With ωB97M-V//PBE0-D3(BJ), we obtain for the gas-phase reaction Fe(C6H6)(chd) → Fe(chd) + C6H6 (chd: 1,3-cyclohexadiene) (remark: not checked against measurements; unsure, as CCSD(T) disagrees) a bond dissociation enthalpy (BDE) at 298 K of 208.3 kJ mol⁻¹, a Gibbs free energy of reaction at 298 K and 1 bar of 147 kJ mol⁻¹, a Gibbs free energy of reaction at 500 K and 1 bar of 105 kJ mol⁻¹ and a Gibbs free energy of reaction at 700 K and 1 bar of 64 kJ mol⁻¹.

With r²SCAN-D4//PBE0-D3(BJ), we obtain for the gas-phase reaction Sn(CH2SiMe3)Cl3 → SnCl3 + CH2SiMe3 a bond dissociation enthalpy (BDE) at 298 K of 264.0 kJ mol⁻¹.

With CCSD(T)//PBE0-D3(BJ), we obtain for the gas-phase reaction Ru(CO)4(NH3) → Ru(CO)3(NH3) + CO a bond dissociation enthalpy (BDE) at 298 K of 101.5 kJ mol⁻¹.

Calculations on the gas-phase reaction Hf(NiPr2)(OMe)3 → Hf(OMe)3 + NiPr2 with r²SCAN-D4//PBE0-D3(BJ) (remark: not checked against measurements) yield a bond dissociation enthalpy (BDE) at 298 K of 346.8 kJ mol⁻¹.

Calculations on the gas-phase reaction TeH(iPr) → TeH + iPr with ωB97M(2)//PBE0-D3(BJ) (remark: spin-orbit coupling is treated only roughly) yield a bond dissociation enthalpy (BDE) at 298 K of 212.1 kJ mol⁻¹.

With r²SCAN-D4//PBE0-D3(BJ), we obtain for the gas-phase reaction Ge(OiPr)2 → Ge(OiPr) + OiPr (remark: not checked against measurements) a bond dissociation enthalpy (BDE) at 298 K of 376.2 kJ mol⁻¹.

Calculations on the gas-phase reaction Zn(SiH3)Cl → ZnCl + SiH3 with ωB97M-V//PBE0-D3(BJ) in PySCF yield a bond dissociation enthalpy (BDE) at 298 K of 298.7 kJ mol⁻¹.

With ωB97M-V//PBE0-D3(BJ), we obtain for the gas-phase reaction PH2(OSiMe3) → PH2 + OSiMe3 (remark: not checked against measurements) a bond dissociation enthalpy (BDE) at 298 K of 389.6 kJ mol⁻¹, a Gibbs free energy of reaction at 298 K and 1 bar of 341 kJ mol⁻¹, a Gibbs free energy of reaction at 500 K and 1 bar of 306 kJ mol⁻¹ and a Gibbs free energy of reaction at 700 K and 1 bar of 272 kJ mol⁻¹.